Simulation summary

Ba2SrSnO (space group P4/mmm) | LDA (remark: doubtful: it includes the strain energy of another functional's geometry) | alloy formation enthalpy from the Pm-3m parent compounds Ba₃SnO and Sr₃SnO 23.37 meV/atom